Calculated properties

r²SCAN predicts that the La-Co-Ag compound La₂Co₂Ag (Cmmm) has a volume per atom of 23 Å^3/atom.
r²SCAN gives the (131) surface of BaCu3Al2 (Cmmm) (remark: perhaps lowered by a distortion) a surface energy per unit area of 0.8 J m⁻².
r²SCAN predicts that LiBa₄Mo₂N₇ (lithium barium molybdenum nitride) (P2/c) has a magnetic moment of 0.0 μB/atom.
r²SCAN gives ZrTi₂Ge (zirconium titanium germanide) (I4̄) a magnetic moment of 0.0 μB/atom.